Task: estimate the HISS+SOC result for tetragonal Ti3TaIn2 (space group P4/mmm) (at 10 gigapascals).
Answer: lowest optical phonon at the zone centre (negative if imaginary) 110.7 cm⁻¹

Task: estimate the r²SCAN+rVV10 result for trigonal RbNiAsF6 (space group P3) (keeping the RbNiSbF6 lattice) (remark: doubtful: it relaxed to a cell whose proportions differ from the given one's by over 8%).
Answer: largest spin moment on one atom 1.724 μB

Task: estimate the DFT (LDA) result for tetragonal InBN2 (space group P-4m2).
Answer: hole mass (harmonic mean over directions) 0.311 m_e

Q: What does r²SCAN+D3(BJ) give for TaMoS3Se (space group P3m1)?
A: The lowest optical phonon at the zone centre (negative if imaginary) is 24.58 cm⁻¹.

Q: What does hybrid DFT (HSE06) give for Cd2WMoN4 (space group P-6m2) (on the lattice of Zn2WMoN4)?
A: The calculated band gap is 0.53 eV.

Q: What does DFT (r2SCAN) give for tetragonal NaInTe2 (space group I-42d)?
A: The density is 4.253 g/cm³, the mean distance to the nearest neighbour is 2.878 Å, the lattice constant a is 7.218 Å, the lattice constant c is 11.78 Å and the mean distance from the Na site to its 4 nearest neighbours is 3.103 Å.

Q: What does DFT (r2SCAN) give for Ni2CuGa3 (space group P-3m1)?
A: The density of states within about 0.2 eV of the Fermi level is 0.281 states/eV per atom.

Q: What does DFT (PBEsol) give for monoclinic ScPSe3 (space group P21/m)?
A: The lowest optical phonon at the zone centre (negative if imaginary) is -42.55 cm⁻¹.